Ca3Zn2Ge4 (C2/m) / vdW-DF3-opt1 / calculated energy gap: 0.0 eV
Ta₂VRu₅ (Pbam), neutral vacancy on the vanadium sublattice (v_V), 32 atoms per supercell / r²SCAN / DOS near E_F (about ±0.4 eV): 0.619 states/eV per atom
InGaZnO₄ (R3m), Be substituting for Ga (Be_Ga), sublattice concentration 1/4 / r²SCAN / unit-cell parameter a: 3.259 Å / unit cell dimension c: 26.11 Å / doped-site bond distance d_avg, averaged over the 5 nearest neighbours: 1.934 Å / change in average atomic volume: -1.819 %
Y₆ScGaN₈ (R-3m), C substituting for N (C_N) (site 2 of 4), sublattice concentration 1/24 / PET-OMat-S (machine-learned potential) / substitutional energy: 3.8 eV
Cd₂SnSe₄ (Fmm2) / r²SCAN / calculated energy gap: 1.5 eV
YbPb3, (111) film, about 8 Å thick, with In for the outermost Pb / HSE06 (remark: doubtful) / electron work function: 3.6 eV
Zr₆AlGa₂N₃ (C2/m) / PET-OMat-S (machine-learned potential) / polycrystalline transverse sound velocity: 3.157 km/s / Θ_D (elastic): 412.9 K
Ba₂NiF₆ (P-3m1) / DD-PBE0 / largest atomic spin magnetic moment: 1.819 Bohr magnetons [expt.: Ba2NiF6 (tetragonal, I4/mmm): ordered moment = 1.9 μB (for Ni, 4.2 K)]
Cu7Zn2 (P-62m), (10-10) surface, 6.0 Å film / r²SCAN / surface energy: 1.4 J m⁻²
In₃GaAl₆As₆Sb₄ (C2) / PBEsol / ΔE_f: -0.2 eV atom⁻¹
scheelite-type CaMoO₄, Sc substituting for Ca (Sc_Ca), sublattice concentration 1/8 / LDA (remark: doubtful: it includes the strain energy of another functional's geometry) / substitutional energy: 0.1 eV
CaRhN (P42/mmc) / AM05 / DOS near E_F (about ±0.4 eV): 0.428 states/eV per atom